{"compound": "indium aluminum nitride (InAlN2)", "space_group": "Pmc21, #26", "method": "r2SCAN meta-GGA", "conduction-band density of states effective mass [m_e]": 0.20, "hole density-of-states effective mass [m_e]": 1.99, "minimum CB to CB+1 separation ΔE_min around the CBM [eV]": 2.48, "electron effective mass in the lightest direction [m_e]": 0.21, "m*_e along the heaviest axis [m_e]": 0.22, "energy of the lowest opposite-spin conduction state above the conduction band minimum [eV]": 0.00}
{"compound": "magnesium zinc selenide (Mg3ZnSe4)", "space_group": "P-43m, #215", "method": "r2SCAN+rVV10, without spin-orbit coupling, at 300 K", "conduction-band density of states effective mass [m_e]": 0.20, "hole density-of-states effective mass [m_e]": 3.76}
{"compound": "AgBiI4", "space_group": "Imma", "method": "r2SCAN meta-GGA", "conduction-band density of states effective mass [m_e]": 0.71, "hole density-of-states effective mass [m_e]": 4.17, "averaged hole mass from the r2SCAN meta-GGA [m_e]": 1.43, "minimum CB to CB+1 separation ΔE_min around the CBM [eV]": 0.44, "electron effective mass in the lightest direction [m_e]": 0.23, "m*_e along the heaviest axis [m_e]": 0.73}
{"compound": "weberite-type Ag2ZnAlF7", "method": "r2SCAN+rVV10", "conduction-band density of states effective mass [m_e]": 0.53, "hole density-of-states effective mass [m_e]": 20.42, "minimum CB to CB+1 separation ΔE_min around the CBM [eV]": 3.35, "electron effective mass in the lightest direction [m_e]": 0.53, "m*_e along the heaviest axis [m_e]": 0.54, "energy of the lowest opposite-spin conduction state above the conduction band minimum [eV]": 0.00}